First-principles data

Within GLLB-SC, TaYO4 (space group P2_1) (+2.4% isotropic strain within the (001) plane) is found to have a hole eff. mass (directional harmonic avg.) of 3.355 m_0.
Within PBE, Pb3Ge3STe5 (space group Pmmm) is found to have an E_form of -0.15 eV atom⁻¹.
Within PBEsol, Si2GeSn (space group R3m) (uniaxial strain ε = -1% along [11-20]) is found to have a DOS within ~0.2 eV of E_F of 0.069 states/eV per atom, an E(ε) − E(0) of 0.804 meV per atom and a uniaxial stress (tension positive) of -0.991 GPa.
ZnHgSSe (space group P3m1) was studied in LDA, where its average volume per atom equals 23.1 A^3/atom.
HfNb5N6 (space group P-6m2) was studied in PBEsol, where its ρ equals 9.547 g/cc, its nearest-neighbor distance averaged over all atoms equals 2.191 Å, its lattice parameter a equals 2.976 Å, its c equals 16.49 Å and its average of the 6 shortest interatomic distances from the Nb site equals 2.193 Å.
SrPt5 (space group P6/mmm) was studied in PBEsol, where its E_form equals -0.49 eV atom⁻¹.
Within PET-OMat-S (machine-learned potential), Cr2TaNbN2 (space group P4mm) (remark: without LO-TO splitting) is found to have a top zone-centre optical mode of 561 cm^-1.
Al4Se3S (space group P3m1) (in the unit cell of Ga4Se3S) was studied in revPBE+D3(BJ), where its calculated minimum vertical band gap equals 1.901 eV.